First-principles data

Within ωB97M-V//ωB97X-D3(BJ), gaseous Ti(vinyl)4 (name: tetravinyltitanium) is found to have a change in cation energy upon geometry optimization from the neutral structure (cation rearranges) of -4.50 eV and an E(anion//anion) − E(anion//neutral) of -0.56 eV. gaseous SnI2 (name: tin diiodide) was studied in ωB97M-V//ωB97X-D3(BJ), where its change in cation energy upon geometry optimization from the neutral structure (cation rearranges) equals -0.31 eV and its E(anion//anion) − E(anion//neutral) equals -0.27 eV. Within ωB97M-V//ωB97X-D3(BJ), gaseous AgCl(NH3) (name: amminechlorosilver) is found to have a cation energy change on optimisation from the neutral molecule's geometry of -0.02 eV and an anion ΔE_relax (neutral geometry → loosely bound fragments) of -0.09 eV. Within ωB97M-V//ωB97X-D3(BJ), gaseous SiMe2F(NHSiMe3) (name: fluorodimethyl(trimethylsilylamino)silane) is found to have a cation energy change on optimisation from the neutral molecule's geometry of -0.73 eV. Within ωB97M-V//ωB97X-D3(BJ), gaseous Ir(C5Me5)(cod) (name: (1,5-cyclooctadiene)(pentamethylcyclopentadienyl)iridium) is found to have a cation energy change on optimisation from the neutral molecule's geometry of -0.49 eV. Within ωB97M-V//ωB97X-D3(BJ), gaseous TiO(OH) (name: hydroxooxotitanium) is found to have a cation energy change on optimisation from the neutral molecule's geometry of -0.74 eV. Within ωB97M-V//ωB97X-D3(BJ), gaseous GeHEt (name: ethylhydridogermanium) is found to have a cation energy change on optimisation from the neutral molecule's geometry of -0.40 eV and an E(anion//anion) − E(anion//neutral) of -0.05 eV. gaseous Mo(C4H6)(CO)4 (name: (butadiene)tetracarbonylmolybdenum) was studied in ωB97M-V//ωB97X-D3(BJ), where its cation energy change on optimisation from the neutral molecule's geometry equals -0.32 eV and its ΔE_relax of the anion (neutral geometry → rearranged minimum) equals -0.29 eV. Within ωB97M-V//ωB97X-D3(BJ), gaseous MoMeF4 (name: tetrafluoro(methyl)molybdenum) (remark: a ground state's spin is unsure) is found to have a cation energy change on optimisation from the neutral molecule's geometry of -0.41 eV. gaseous Sc(MeCp) (name: (methylcyclopentadienyl)scandium) was studied in ωB97M-V//ωB97X-D3(BJ), where its cation energy change on optimisation from the neutral molecule's geometry equals -0.04 eV and its E(anion//anion) − E(anion//neutral) equals -0.06 eV. Within ωB97M-V//ωB97X-D3(BJ), gaseous cod (name: 1,5-cyclooctadiene) is found to have a cation energy change on optimisation from the neutral molecule's geometry of -0.34 eV. gaseous W(CO)4(SMe2) (name: tetracarbonyl(dimethyl sulfide)tungsten) was studied in ωB97M-V//ωB97X-D3(BJ), where its cation energy change on optimisation from the neutral molecule's geometry equals -0.32 eV and its E(anion//anion) − E(anion//neutral) equals -0.16 eV. gaseous GeH3(SiH3) (name: (silyl)germane) was studied in ωB97M-V//ωB97X-D3(BJ), where its cation energy change on optimisation from the neutral molecule's geometry equals -0.98 eV. gaseous YCl3(OMe2) (name: trichloro(dimethyl ether)yttrium) was studied in ωB97M-V//ωB97X-D3(BJ), where its cation energy change on optimisation from the neutral molecule's geometry equals -1.10 eV. gaseous Fe(CO)3(PH3) (name: tricarbonyl(phosphine)iron) was studied in ωB97M-V//ωB97X-D3(BJ) (remark: a ground state's spin is unsure), where its cation energy change on optimisation from the neutral molecule's geometry equals -0.69 eV and its E(anion//anion) − E(anion//neutral) equals -0.56 eV. gaseous AlH2(SiH3) (name: dihydrido(silyl)aluminium) was studied in ωB97M-V//ωB97X-D3(BJ), where its cation energy change on optimisation from the neutral molecule's geometry equals -0.86 eV and its E(anion//anion) − E(anion//neutral) equals -0.21 eV. gaseous Se2 (name: diselenium) was studied in ωB97M-V//ωB97X-D3(BJ), where its cation energy change on optimisation from the neutral molecule's geometry equals -0.09 eV and its E(anion//anion) − E(anion//neutral) equals -0.14 eV. Within ωB97M-V//ωB97X-D3(BJ), gaseous Si(CF3)F2 (name: difluoro(trifluoromethyl)silicon) is found to have a cation energy change on optimisation from the neutral molecule's geometry of -1.26 eV and an E(anion//anion) − E(anion//neutral) of -0.81 eV. Within ωB97M-V//ωB97X-D3(BJ), gaseous GaCl2 (name: gallium dichloride) is found to have a cation energy change on optimisation from the neutral molecule's geometry of -1.22 eV and an E(anion//anion) − E(anion//neutral) of -0.66 eV. gaseous YCl2(OMe) (name: dichloro(methoxo)yttrium) was studied in ωB97M-V//ωB97X-D3(BJ), where its cation energy change on optimisation from the neutral molecule's geometry equals -0.73 eV and its E(anion//anion) − E(anion//neutral) equals -0.14 eV. Within ωB97M-V//ωB97X-D3(BJ), gaseous SnCl(OMe) (name: chloro(methoxo)tin) is found to have a cation energy change on optimisation from the neutral molecule's geometry of -0.64 eV and an E(anion//anion) − E(anion//neutral) of -0.26 eV. Within ωB97M-V//ωB97X-D3(BJ), gaseous CoCl2(C2H4) (name: dichloro(ethylene)cobalt) (remark: a ground state's spin is unsure) is found to have a cation energy change on optimisation from the neutral molecule's geometry of -0.26 eV. gaseous AlMe(NH3) (name: ammine(methyl)aluminium) was studied in ωB97M-V//ωB97X-D3(BJ), where its cation energy change on optimisation from the neutral molecule's geometry equals -0.31 eV. Within ωB97M-V//ωB97X-D3(BJ), gaseous AlH(OH) (name: hydrido(hydroxo)aluminium) is found to have a cation energy change on optimisation from the neutral molecule's geometry of -0.87 eV and an E(anion//anion) − E(anion//neutral) of -0.26 eV.